Task: estimate the r2SCAN meta-GGA result for Y₂CaGe₄O₁₂ (Cmme) (at T = 600 K).
Answer: cubic forces at classical thermal displacements percent of harmonic 21, four phonon percent of heat carrying phonons scattering 11 and tunnelling percent of conductivity 40

Task: estimate the r²SCAN+U result for Mn₂CoSiO₄ (Cm) (at T = 600 K).
Answer: cubic forces at classical thermal displacements percent of harmonic 24, four phonon percent of heat carrying phonons scattering 22 and tunnelling percent of conductivity 26

Q: What does r2SCAN meta-GGA give for MgSiP2 (Pna21) (at 300 K)?
A: The cubic forces at classical thermal displacements percent of harmonic is 17, the four phonon percent of heat carrying phonons scattering is 7 and the tunnelling percent of conductivity is 1.

Q: What does r2SCAN meta-GGA give for In3GaO6 (R-3) (at 600 K)?
A: The cubic forces at classical thermal displacements percent of harmonic is 21, the four phonon percent of heat carrying phonons scattering is 6 and the tunnelling percent of conductivity is 15.

Q: What does r²SCAN+U give for CrCaF₄ (I4/mcm) (at T = 600 K)?
A: The cubic forces at classical thermal displacements percent of harmonic is 29, the four phonon percent of heat carrying phonons scattering is 17 and the tunnelling percent of conductivity is 24.

Q: What does r2SCAN meta-GGA give for Ag2BiAlS4 (Pmn21) (at 300 K)?
A: The cubic forces at classical thermal displacements percent of harmonic is 23, the four phonon percent of heat carrying phonons scattering is 25 and the tunnelling percent of conductivity is 26.

Q: What does r²SCAN+rVV10 give for Ca₅SrTe₆ (C2/m) (at T = 300 K)?
A: The cubic forces at classical thermal displacements percent of harmonic is 20 and the four phonon percent of heat carrying phonons scattering is 9.

Task: estimate the r2SCAN meta-GGA result for GaAgSeS (Cc) (at T = 300 K).
Answer: cubic forces at classical thermal displacements percent of harmonic 21, four phonon percent of heat carrying phonons scattering 28 and tunnelling percent of conductivity 16

Q: What does r²SCAN+U give for CrBiSbO₆ (P4₂nm) (at T = 600 K)?
A: The cubic forces at classical thermal displacements percent of harmonic is 20, the four phonon percent of heat carrying phonons scattering is 8 and the tunnelling percent of conductivity is 11.

Q: What does r2SCAN meta-GGA give for Ta₆Cs₈O₁₉ (I4/m) (at T = 300 K)?
A: The cubic forces at classical thermal displacements percent of harmonic is 16, the four phonon percent of heat carrying phonons scattering is 15 and the tunnelling percent of conductivity is 30.

Task: estimate the r2SCAN meta-GGA result for In₃Cu₃O₈ (P2₁/c) (at T = 600 K).
Answer: cubic forces at classical thermal displacements percent of harmonic 24, four phonon percent of heat carrying phonons scattering 10 and tunnelling percent of conductivity 17

Task: estimate the r2SCAN meta-GGA result for AlMnSi (Pnma) (at T = 600 K).
Answer: cubic forces at classical thermal displacements percent of harmonic 16, four phonon percent of heat carrying phonons scattering 10 and tunnelling percent of conductivity 6

Task: estimate the r²SCAN+U result for Cr₂GaScO₆ (R3) (at T = 300 K).
Answer: cubic forces at classical thermal displacements percent of harmonic 14, four phonon percent of heat carrying phonons scattering 3 and tunnelling percent of conductivity 2

Q: What does r2SCAN meta-GGA give for Sc₅CuSe₈ (F4̄3m) (at T = 300 K)?
A: The cubic forces at classical thermal displacements percent of harmonic is 21, the four phonon percent of heat carrying phonons scattering is 8 and the tunnelling percent of conductivity is 6.

Task: estimate the r2SCAN meta-GGA result for BeMgS₂ (Cm) (at T = 600 K).
Answer: cubic forces at classical thermal displacements percent of harmonic 25, four phonon percent of heat carrying phonons scattering 11 and tunnelling percent of conductivity 3

Task: estimate the r2SCAN meta-GGA result for YSiBO5 (P31) (at 600 K).
Answer: cubic forces at classical thermal displacements percent of harmonic 17, four phonon percent of heat carrying phonons scattering 16 and tunnelling percent of conductivity 38

Q: What does r2SCAN meta-GGA give for Mn₂CoS₄ (C2/m) (at T = 300 K)?
A: The cubic forces at classical thermal displacements percent of harmonic is 20, the four phonon percent of heat carrying phonons scattering is 10 and the tunnelling percent of conductivity is 21.

Q: What does r2SCAN meta-GGA give for AgAsO4 (C2/c) (at 300 K)?
A: The cubic forces at classical thermal displacements percent of harmonic is 16, the four phonon percent of heat carrying phonons scattering is 17 and the tunnelling percent of conductivity is 3.

Q: What does r2SCAN meta-GGA give for rhombohedral EuOF (at T = 600 K)?
A: The cubic forces at classical thermal displacements percent of harmonic is 23, the four phonon percent of heat carrying phonons scattering is 8 and the tunnelling percent of conductivity is 9.

Task: estimate the r2SCAN meta-GGA result for Zn₂Ge₂AsP₃ (C2) (at T = 600 K).
Answer: cubic forces at classical thermal displacements percent of harmonic 23, four phonon percent of heat carrying phonons scattering 14 and tunnelling percent of conductivity 1

Q: What does r²SCAN+rVV10 give for ZnSrCl₄ (I4₁/a) (at T = 300 K)?
A: The cubic forces at classical thermal displacements percent of harmonic is 24, the four phonon percent of heat carrying phonons scattering is 12 and the tunnelling percent of conductivity is 17.

Task: estimate the r²SCAN+rVV10 result for In₂ZnTe₂S₂ (P1) (at T = 600 K).
Answer: cubic forces at classical thermal displacements percent of harmonic 28, four phonon percent of heat carrying phonons scattering 19 and tunnelling percent of conductivity 3

Task: estimate the r2SCAN meta-GGA result for Al₂BeSiN₄ (I4̄2m) (at T = 600 K).
Answer: cubic forces at classical thermal displacements percent of harmonic 16, four phonon percent of heat carrying phonons scattering 6 and tunnelling percent of conductivity 1

Task: estimate the r2SCAN meta-GGA result for Bi3Al5O12 (Ia-3d) (at 300 K).
Answer: cubic forces at classical thermal displacements percent of harmonic 13, four phonon percent of heat carrying phonons scattering 13 and tunnelling percent of conductivity 46

Q: What does r2SCAN meta-GGA give for ZnInGaO4 (R3m) (at 600 K)?
A: The cubic forces at classical thermal displacements percent of harmonic is 23, the four phonon percent of heat carrying phonons scattering is 12 and the tunnelling percent of conductivity is 4.

Task: estimate the r2SCAN meta-GGA result for CuTb₃SiS₇ (P6₃) (at T = 600 K).
Answer: cubic forces at classical thermal displacements percent of harmonic 23, four phonon percent of heat carrying phonons scattering 12 and tunnelling percent of conductivity 21

Task: estimate the r²SCAN+rVV10 result for GaInAsP (R3m) (at T = 600 K).
Answer: cubic forces at classical thermal displacements percent of harmonic 23, four phonon percent of heat carrying phonons scattering 24 and tunnelling percent of conductivity 1

Q: What does r2SCAN meta-GGA give for β-Al₂Ca₃N₄ (at T = 300 K)?
A: The cubic forces at classical thermal displacements percent of harmonic is 14, the four phonon percent of heat carrying phonons scattering is 9 and the tunnelling percent of conductivity is 10.

Task: estimate the r2SCAN meta-GGA result for mullite-type Al₂Ga₂Bi₂O₉ (at T = 600 K).
Answer: cubic forces at classical thermal displacements percent of harmonic 20, four phonon percent of heat carrying phonons scattering 10 and tunnelling percent of conductivity 19

Task: estimate the r2SCAN meta-GGA result for benitoite-type TiBaSi₃O₉ (at T = 600 K).
Answer: cubic forces at classical thermal displacements percent of harmonic 19, four phonon percent of heat carrying phonons scattering 14 and tunnelling percent of conductivity 39

Q: What does r²SCAN+rVV10 give for SrGeSe₂ (Pmc2₁) (at T = 300 K)?
A: The cubic forces at classical thermal displacements percent of harmonic is 20, the four phonon percent of heat carrying phonons scattering is 7 and the tunnelling percent of conductivity is 6.

Q: What does r2SCAN meta-GGA give for Ta₂RuO₇F (Cmmm) (at T = 300 K)?
A: The cubic forces at classical thermal displacements percent of harmonic is 13, the four phonon percent of heat carrying phonons scattering is 8 and the tunnelling percent of conductivity is 4.